DFT results

formula; space group; method; X-ray linear dichroism (XLD) at the oxygen K edge [Mb]; redshift of the first oxygen K-edge peak from the conduction band onset by the Bethe-Salpeter equation [eV]
rooseveltite (bismuth arsenate); -; BSE on r2SCAN; 1.84; 0.1
Ba₂NdAlO₅ (barium neodymium aluminum oxide); P2₁; BSE on r2SCAN; 1.78; 0.4
GaSiO₃; C2/c; BSE on r2SCAN; 2.392; 1.1
Na₅Tm₄Si₄O₁₆F; I-4; BSE on r2SCAN; 0.77; -0.8
1:2 ordered perovskite barium zinc tantalate; -; BSE on r2SCAN; 0.46; 1.3
Mg₂Ge₃O₈; C2/m; BSE on r2SCAN; 2.67; 0.3
RbNbB₂O₆; Pmn2₁; BSE on r2SCAN; 1.42; 1.8
LiAsF₆·3H₂O; P6₃mc; BSE on r2SCAN; 5.11; -0.1
vanadium pentoxide; Pnma; BSE on r2SCAN; 2.40; 1.2
zircon-type ScPO4; I41/amd; BSE on r2SCAN; 1.25; 1.1
X2-Y2SiO5; C2/c; BSE on r2SCAN; 1.34; 1.0
BaDy2O4; Pnma; BSE on r2SCAN; 0.92; -0.7